Calculated properties

initially bare Au(100), after adsorbing 0.7 Cl per nm², removal of one surface atom as AuCl(g), 1.34 nm² cell
functional: r2SCAN+rVV10
remark: not checked against measurements; an upper bound
removal energy at the easiest site found, with any ligands taken from the surface: 3.99 eV

reaction SiH4* → SiH3* + H* on Si-terminated NiSi2(111) precovered with 5.2 CH2CHCH2 per nm², supercell area of 1.15 nm²
functional: RPBE//rev-vdW-DF2
remark: the surface itself rearranges; the layer has a lower arrangement that the search missed; the search may have missed a lower arrangement of the layer
reverse activation barrier from the separately adsorbed products: 1.84 eV

monoclinic HfO2, Si-for-Hf substitution next to an Y-for-Hf substitution, charge 0, spin 1/2, about C1 symmetry, nucleus: O with 3 Hf at 2.05 to 2.13 Å, 2.72 Å from the atom with the most spin
functional: DFT-HSE06
remark: a lower, rearranged state exists
smallest-magnitude principal value of the ¹⁷O hyperfine tensor: -0.78 MHz
intermediate-magnitude principal value of the ¹⁷O hyperfine tensor: -0.89 MHz
principal component of A(¹⁷O) with the largest absolute value: -9.46 MHz
core contribution to the ¹⁷O Fermi contact term: 2.20 MHz

clean 2×1-reconstructed Si(001) surface, gain peak (mostly the Sn-H stretch of SnH bonded to three Si) in the infrared difference spectrum (after less before, reacting groups only, field normal to the surface, 20 cm-1 line width) of the step AsH3(g) → AsH2* + H* (at the two atoms of one dimer (bare Si and bare Sn)), 2.4 nm² surface cell
functional: r2SCAN+rVV10
remark: the product may have lower forms
harmonic normal-mode frequency: 1871 cm-1

dissociation of adsorbed Ir(CH2CHCH2)3 into adsorbed Ir(CH2CHCH2)2(CH2CHCH) and H on CO-precovered Ir(211) (7.7 CO per nm²), supercell area of 1.82 nm²
functional: RPBE//rev-vdW-DF2
remark: any barrier to entering the layer is left out
ETS − E(gas-phase reactant): 2.48 eV

GaN, Mn-for-Ga substitution next to a Si-for-Ga substitution, most stable configuration of each charge state
functional: DD-r2SCAN
remark: not checked against measurements
lowest principal value of the defect elastic dipole, q = +1, Fermi energy at the valence-band maximum (expansion positive): -9.8 eV
intermediate principal component of the defect elastic dipole in charge state +1, Fermi energy at the valence-band maximum, positive for a defect that expands the host: -2.8 eV
maximum eigenvalue of the elastic dipole tensor Pij for q = +1 and EF = E_VBM (positive = expansive): -0.7 eV

H_i near the interfaces of the HfO2/SiO2/Si(001) stack, 4.8 Å into amorphous HfO2 from interface 2, the first SiO2/HfO2 interface, bonded to 1 O at charge +1 and to 3 Hf at charge -1
functional: DFT-HSE06
remark: one site in one model; the H stays a proton, with its electrons on the stack's own atoms; this method missed its lab check
U_eff (q = 0): -2.59 eV

an extra Co atom in amorphous Hf2Si2O5N2, charge +3, Fermi level at mid-gap, mean over cells' lowest sites
functional: r2SCAN+rVV10 on r2SCAN geometries
remark: not checked against measurements; a learned potential made the glass; charge or spin leaves the guest in some cells
heat of solution relative to bulk Co: 2.81 eV
dissolution energy with respect to a free Co atom: -2.09 eV

bilayer GaSe-structure Ga2SeTe in AbbA BccB stacking with Se faces meeting at the interface (Te-Ga-Ga-Se below, Se-Ga-Ga-Te above), site letters run upward through the stack, cations lowercase and anions uppercase
functional: optB86b-vdW
remark: not checked against measurements
electrostatic potential step Δφ across the slab (vacuum above minus below): -14.0 mV
ω_shear (rigid layers): 13.6 cm-1
layer-breathing mode (LBM) frequency for rigid layers: 23.2 cm-1
average electrostatic potential at the top-layer atoms relative to the bottom-layer atoms: -16.1 mV

gas-phase CH3OH activation by Ir(CH2CHCH2)(CO)3 through oxidative addition to yield IrH(CH2CHCH2)(CH3O)(CO)3
functional: ωB97X-D3(BJ)
Ir partial charge in the first reactant (Hirshfeld scheme): 0.07 e
internuclear distance of the reacting O–H bond in the second reactant: 0.96 Å
Mayer bond order of the reacting O-H bond in the second reactant: 0.98
Hirshfeld charge of the oxygen atom in the second reactant: -0.26 e

thermal ALD of Mo on Mo(110) from MoO2I2, then CO, doses: 10 Pa for 2 s then 100 Pa for 10 s, with 5 s purges
functional: a mean-field microkinetic model on optB88-vdW//rev-vdW-DF2 (worse than guessing on published processes)
remark: this model missed its lab check; saturation is unsure, as dense layers rebuild the surface; no growth of Mo, with solid C favoured; that may be false, as this functional puts deposition too far uphill; not yet steady
net Mo gain per ALD cycle at a substrate temperature of 200 °C: 0.032 atoms/nm²

gas-phase dissociation GeCl2(NMe2) → GeCl(NMe2) + Cl
functional: CCSD(T)//ωB97X-D3(BJ)
remark: not checked against measurements
energy required to break the bond at T = 0 K: 1.89 eV

a 4-atom Mg cluster on bare Ge(100), with buckled dimers (p(2×2)), lowest form found, unreacted with the surface
functional: DFT-PBEsol
remark: the same calculation in r2SCAN+rVV10 missed its lab check; an atom lies within the surface; the flat form isn't level
cluster binding energy per atom vs. separated adatoms on the surface (positive = bound): 0.10 eV
excess energy per atom relative to the bulk metal: -0.17 eV
energy released per atom on forming the adsorbed cluster from free gas-phase atoms (positive if exothermic): 1.89 eV
fragmentation energy into adsorbed clusters of 2 and 2 atoms: 0.36 eV

bare α-quartz SiO2(0001), closed by siloxane bridges, reaction WF6 → WF5* + F* (dissociative adsorption), 1.44 nm² cell
functional: rev-vdW-DF2//r2SCAN+rVV10
remark: not checked against measurements; another bond may react more easily; may be largely strain
reaction energy ΔEr with respect to the isolated reactants: 2.30 eV

bare Ni(111), ordered monolayer of the sulfonic acid C8H18O3S (R-SO3H → RSO3* + ½ H2, R = octyl), 3.85 molecules per nm², 1 per cell
functional: r2SCAN+rVV10 on rev-vdW-DF2 geometries
remark: not checked against measurements; uncertain by about 0.2 μB
adsorption-induced change in the spin magnetic moment of the ferromagnetic slab: 0.2 μB per molecule

GaSb(110) clean surface, neutral Mg atom on Ga's site, 1.58 nm² supercell
functional: r2SCAN+rVV10
average Mg-host bond distance d_avg (surface atomic layer): 2.77 Å
bond length averaged over all bonds from a second-atomic-layer Mg atom to the host lattice: 2.81 Å
average bond length between Mg in the third atomic layer and its host neighbors: 2.75 Å
mean host–Mg bond length, layer 4: 2.74 Å
mean bond length ⟨d(Mg–host)⟩ for Mg at a site in the 6th atomic layer: 2.73 Å

4H-SiC, Al-for-Si substitution next to a C vacancy defect, at the hexagonal Si site and the quasi-cubic C site, total magnetic moment 0 μB (charge -1) and 1 μB (charge -2), metastable state of charge -1
functional: DFT-HSE06
remark: the spin is unsure; a lower electronic state was found; such values missed their lab check
PL FWHM (0 K, hole capture, initial charge -2): 0.37 eV

Zn(C3H4N2)2(OH)(H2O)2⁺ (aq), trigonal bipyramidal, singlet, ligand bound by 2 ring N, protonated at ring N ×2; ligand, in any protonation state: pyrazole
functional: ωB97M-V/SMD//B3LYP-D4 with 12 explicit outer waters
combined IAO charge of all outer-sphere H2O molecules: 0.14 e

sapphire (Al2O3), Sn-for-Al substitution, M_tot = 0 μ_B at q = +1, M_tot = 1 μ_B at q = 0
functional: DD-r2SCAN
remark: one charge is never the lowest (negative U); from an extrapolated curve; such barriers missed their lab check, and real ones can be far lower
electron capture barrier Eb (classical, CCD, initial charge state q = +1): 0.14 eV

(0001)-oriented wurtzite Al0.67Sc0.33N between short-circuited titanium-terminated TiN(111) electrodes, 8 cation planes thick, ordered alloy with zigzag chains of the rarer cation, rock-salt TiN strained to fit the film, single domain, with Y in place of all the outermost cations at its top interface, at the bottom electrode
functional: PBEsol with a finer k-mesh on r2SCAN+rVV10 geometries
remark: the same calculation in r2SCAN+rVV10 missed its lab check; the electrode is strained by up to 5.6%; an interface reacted; carriers spilled into the film in r2SCAN+rVV10, so barriers and fields reflect a pinned band edge, not the interface; includes any change in the interface's bonding
ferroelectric modulation of the electron barrier height (polarisation away from minus towards the electrode): -1.08 eV

amorphous In-Ga-Zn-O (In:Ga:Zn = 2:3:1), In atom (bonded to 5 O at 1.98 to 2.47 Å), pristine structure from quench run 6
functional: DFT-r2SCAN
remark: such values missed their lab check, which had only other elements; a learned potential made the glass
quadrupole coupling constant C_Q of ¹¹⁵In: -403 MHz
electric field gradient asymmetry parameter: 0.43

InGaZnO4 quenched into the amorphous state at 3 K ps⁻¹, O atom (bonded to 1 In and 3 Zn; to 2 In and 1 Zn without the defect; 2.15 Å from the defect) at an O vacancy with one H 3.6 Å away (charge -1; as H on metal; the missing O was bonded to 2 In and 1 Zn; the metals nearest to the vacant site are Zn at 1.4 Å, Ga at 1.5 Å, In at 2.4 Å, Zn at 2.9 Å and Zn at 3.5 Å)
functional: HSE06 on r2SCAN geometries
remark: such values missed their lab check; a learned potential made the glass; metals trap two of the electrons, and in HSE06 such forms are almost never as stable as charge +1
C_Q (e²qQ/h) of ¹⁷O: -5.26 MHz

wurtzite AlN (P63mc), As on N's site, net spin 1 μB at charge +1 and 0 μB at charge 0
functional: DD-r2SCAN
remark: such values missed their lab check
emission FWHM at 0 K for electron capture in charge state +1: 0.55 eV
PL FWHM (0 K, hole capture, initial charge 0): 0.49 eV

reaction Rh(CH2CHCHCH2)(Cp)* → Rh(CH2CHCCH2)(Cp)* + H* on Rh(111) precovered with 12.7 H per nm², supercell area of 1.57 nm²
functional: harmonic transition-state theory on rev-vdW-DF2
remark: this method missed its lab check on clean surfaces' barriers; an adsorbate's ring lies on the surface, and has nearly left its metal; an adsorbed state may be short-lived; the barrier may be too high, as the path starts above the reactants' lowest state; may be too fast, as any rise to the separated fragments isn't counted
log10(k1/s⁻¹), forward step, T = 200 °C: -2.6
log10(k1/s⁻¹), forward step, T = 300 °C: 0.2
log10(k1/s⁻¹), forward step, T = 400 °C: 2.1